Calculated properties

Q: What does ωB97M-V/C-PCM//B3LYP-D4 give for Si–O bond cleavage in Si(OH)3-OPO(OH)2 (a cluster model of phosphosilicate glass) by H2F3⁻ in aqueous solution (extra explicit waters: 3, etchant: 1 M, mechanism: associative) (remark: this method missed its lab check)?
A: The free energy of the pre-reaction complex with respect to the isolated reactants at 25 °C is -18.5 kJ mol⁻¹, the relative Gibbs free energy of TS1 (Si-F bond forming and 4 H transfers, 25 °C, separated reactants set to zero) is 22.8 kJ mol⁻¹, the Gibbs free energy of the first intermediate (adduct) relative to the separated reactants at 25 °C is -20.1 kJ mol⁻¹, the ΔG‡ of TS2 (2 H transfers) measured from the separated reactants at 25 °C is 17.9 kJ mol⁻¹, the relative free energy at 25 °C of the adduct formed as the second intermediate, with the sum of the isolated reactants set to zero is -23.4 kJ mol⁻¹ and the Gibbs energy ΔG at 25 °C of transition state 3 (silicon–oxygen bond cleavage accompanied by hydrogen transfer) referenced to infinitely separated reactants is -9.1 kJ mol⁻¹.

Task: estimate the hybrid DFT (HSE06) result for an interstitial Pd atom in magnesia (MgO) (at the energy minimum of the migration path) (remark: not checked against measurements).
Answer: lowest principal value of the force dipole tensor at defect charge q = 0 (positive when it dilates the crystal) 22.5 eV, median of the three elastic dipole tensor eigenvalues for the defect with charge 0 (positive when the crystal tends to expand) 35.1 eV and maximum eigenvalue of the elastic dipole tensor P_ij for q = 0 (positive = expansive) 43.9 eV

Task: estimate the result of a mean-field microkinetic model on r2SCAN+rVV10//rev-vdW-DF2 (worse than guessing on published processes) for three-step thermal ALD of Al3Ti with Ti(CH3)Cl3, Al(CH3)3 and H2 pulses, in that order, on Al-terminated Al3Ti(110) (doses: 10 Pa for 2 s then 100 Pa for 10 s then 100 Pa for 10 s, with 5 s purges) (remark: this model missed its lab check; growth from the precursor alone may be false; the model has no sink for the precursor's carbon, so any that stays limits growth; saturation is unsure, as dense layers rebuild the surface; no growth of Al3Ti, with solid TiC favoured; that may be false, as this functional puts deposition too far uphill; not yet steady).
Answer: net Al atom uptake per ALD cycle at 100 °C -0.017 atoms/nm² and net Ti atom uptake per ALD cycle at 100 °C 0.027 atoms/nm²

Q: What does LC-ωPBE-D3(BJ)/SMD//B3LYP-D4 with no outer waters give for aqueous complex formation ([VO(H2O)5]^2+ + C2H6O7P2^2- = [VO(C2H6O7P2)(H2O)3] + 2 H2O) (ligand, in any protonation state: 1-hydroxyethane-1,1-diphosphonate) (remark: the same calculation in ωB97M-V/SMD missed its lab check; the method's mean absolute error on like measurements is 10.4 log units)?
A: The log stability constant (log₁₀ K) at 25 °C is 20.8.

Q: What does HSE06-D3(BJ)//r2SCAN+rVV10 give for the reaction Ba* + F* + C2H6(g) → Ba(C2H5)* + HF(g) at a top Ba atom (originally bonded to 7 F) on (111)-oriented BaF2 surface (periodic surface cell, 1.48 nm² in area) (remark: not checked against measurements)?
A: The energy change on ligand uptake is 3.10 eV.

Q: What does DFT (PBEsol) give for the band of the C-C stretch of CH3 bonded to C (one mode per cell) at the reacting site after the step O-SiMe3* + ZnEt2 → O-ZnEt* + SiMe3Et (earlier: SiMe3(NMe2) binds at O-H and loses NMe2 as HNMe2) on α-cristobalite SiO2(101) surface with 4.9 single silanol groups per nm² (computational cell 1.6 nm² in area) (remark: the product may have lower forms)?
A: The bond length averaged over the stretching bonds is 1.528 Å.

Task: estimate the r2SCAN molecular dynamics result for the recoil ejection of H from the surface of initially clean asymmetric-dimer Si(100)-p(2×2) with HBr added to a coverage of 6.8 × 10¹⁴ cm⁻² (individual trajectory of hydrogen recoiling perpendicularly outward from 1.61 Å below the slab's highest atom, initial kinetic energy 4.032 eV, 1 H–Si bond to the surface, 0 K, 1.18 nm² cell).
Answer: hydrogen height increase Δh at 31.17 fs 3.50 Å

Q: What does hybrid DFT (HSE06) give for Mo on Al's site in GaAlSb2 in P-4m2 (an ordered alloy)?
A: The ZPL of the conduction-band-to-defect transition (initial charge state +1) is 0.60 eV, the Franck–Condon shift for electron capture at charge +1 is 0.17 eV, the average phonon energy for electron capture in charge state +1 is 17 meV, the lower bound on the HR factor for electron capture at charge +1 is 10.0, the classical CC-diagram barrier to nonradiative electron trapping by a defect of charge +1 is 0.27 eV and the E_em (radiative e⁻ capture, initial charge +1) is 0.43 eV.

Q: What does ωB97M-V/C-PCM//B3LYP-D4 give for aqueous-phase HF attack cleaving the B–O linkage of a B(OH)2-OSi(OH)3 cluster representing borosilicate glass (extra explicit waters: 6, etchant: 1 M, mechanism: associative) (remark: this method missed its lab check)?
A: The Gibbs free energy of the product complex relative to the separated reactants at 25 °C is 15.3 kJ mol⁻¹.

Task: estimate the r2SCAN molecular dynamics result for the recoil ejection of N from the surface of bare tetragonal W2N(001), of the β-Mo2N type (kick along the outward normal to the N atom, which has 5 N-W bonds to the surface and is outermost, 1.46 nm² cell at 0 K, one trajectory after a recoil of 8.519 eV).
Answer: surface-normal KE of N (t = 5.07 fs) 7.56 eV, surface-normal KE of N (t = 10.66 fs) 5.59 eV, surface-normal KE of N (t = 16.23 fs) 3.55 eV, surface-normal KE of N (t = 25.42 fs) 1.56 eV, surface-normal KE of N (t = 39.46 fs) 0.67 eV and surface-normal KE of N (t = 59.11 fs) 0.41 eV

Task: estimate the rev-vdW-DF2 result for the reaction AlCl* + H* → Al* + HCl* on Al-terminated D023-ZrAl3(110) (remark: this method missed its lab check; only an estimate, as no saddle converged).
Answer: activation energy relative to the separately adsorbed reactants 1.85 eV

Task: estimate the r2SCAN+rVV10 with HSE06 band edges + a hydrogenic model with r2SCAN's band mass result for a P-for-Se substitution in rock salt lead(II) selenide (best-case growth conditions for incorporation, μ_P = -0.04 eV and μ_Se = -1.31 eV with the elemental standard states as zero) (remark: not checked against measurements).
Answer: energy of formation for net charge 0 with the electron chemical potential at the VBM 0.61 eV

Task: estimate the PW6B95-D3(BJ)//ωB97X-D3(BJ) result for the product complex of the gas-phase protolysis Cu(P(CH3)3)Cp + HCOOH → Cu(P(CH3)3)(HCOO) + CpH (spin-zero state) (remark: not checked against measurements).
Answer: ΔH(298 K) relative to separated reactants -37.9 kJ mol⁻¹

Q: What does r2SCAN with half a core hole give for an O atom (of a hydroxyl; neighbours In at 2.17 Å (which has 5 O), In at 2.19 Å (6 O); H at 0.991 Å; 0.99 Å from the defect) at interstitial H (charge +1; as a hydroxyl; nearest metals In at 2.4 Å, In at 2.7 Å, In at 2.8 Å, In at 2.9 Å and In at 3.3 Å) in indium zinc oxide (amorphous, 2 In per 1 Zn) (remark: such values missed their lab check; a learned potential made the glass)?
A: The ΔE_onset (O K-edge XAS, relative to the same atom without the defect) is 1.70 eV and the shift of the intensity-weighted mean energy of the O K-edge absorption vs. the same atom with the defect absent is 1.48 eV.

Task: estimate the r2SCAN+rVV10 result for a Janus monolayer of SnS-type Si2STe with the SiS half above and the SiTe half below (whole-layer polarization reversal at constant lattice, s the path length counting all atoms) (remark: not checked against measurements; the gap closes away from the polar form, so it's sensitive to the k-mesh).
Answer: E(s = 0.34 Å) − E_initial 274.2 meV per 4-atom cell, E(s = 0.7 Å) − E_initial 334.8 meV per 4-atom cell, E(s = 1.15 Å) − E_initial 360.2 meV per 4-atom cell, E(s = 1.57 Å) − E_initial 122.7 meV per 4-atom cell, E(s = 2.01 Å) − E_initial -265.1 meV per 4-atom cell and E(s = 2.35 Å) − E_initial 17.5 meV per 4-atom cell

Task: estimate the DFT (r2SCAN) result for an extra Bi atom in amorphous Ti35Al15N50 (relaxed from the largest voids, mean over sites) (remark: a learned potential made the glass).
Answer: Bader charge of Bi at the saddle point of the lowest-barrier hop -0.38 e, Bi Bader volume in the transition state for the lowest-barrier migration hop 30.3 Å3, magnetic moment of Bi at the easiest hop's saddle 0 Bohr magnetons and distance from Bi to its nearest atom at the easiest hop's saddle 2.48 Å